Computed values

| crystal | symmetry | system | theory | remark | result |
|---|---|---|---|---|---|
| B2Ni2Zr | I4/mmm | - | vdW-DF | - | density of states within about 0.4 eV of the Fermi level 0.579 states/eV per atom |
| Ge4SSe3 | Cm | - | PET-OMat-S (machine-learned potential) | - | bulk modulus 12 GPa |
| CoNiZr2 | P2_1/m | 12 GPa | PBEsol | - | lowest optical phonon at the zone centre (negative if imaginary) 101.3 cm⁻¹ |
| Y3In3ZrTe8 | R-3m | - | PET-OMAD-S (machine-learned potential) | - | volume 33 Å³/atom |
| CdHgMg5S7 | R3m | - | PET-OMAD-S+D3(BJ) (machine-learned potential) | - | elastic constant C44 13.85 GPa; Poisson's ratio (Hill average) 0.384; longitudinal speed of sound in a polycrystal 4.836 km/s; transverse speed of sound in a polycrystal 2.101 km/s; elastic Debye temperature 250.1 K |
| GaHf4In | C2/m | - | r²SCAN+SOC | - | energy of formation -0.3 eV/atom |
| AgAuPd2Sc2 | Amm2 | - | PET-MAD-S 1.6 (machine-learned potential) | - | shear modulus (Hill average) 39.90 GPa; Young's modulus (Hill average) 106.4 GPa; Poisson's ratio (Hill average) 0.333; longitudinal speed of sound in a polycrystal 4.086 km/s; transverse speed of sound in a polycrystal 2.043 km/s; elastic Debye temperature 262.4 K |
| RbCsPb2As2 | C2/m | - | HSE06 | - | lowest optical phonon at the zone centre (negative if imaginary) 30.20 cm⁻¹ |
| TiAg5 | P4/mmm | - | rev-vdW-DF2 | - | density of states within about 0.2 eV of the Fermi level 0.702 states/eV per atom |
| AsF3 | Pna2_1 | - | rVV10 | without LO-TO splitting | top optical phonon 643 cm-1 |
| AgGaZr | Amm2 | - | r2SCAN | - | volume 18 Å³/atom |
| MgZn2O3 | P-3m1 | - | r2SCAN | - | energy of formation -2.1 eV/atom |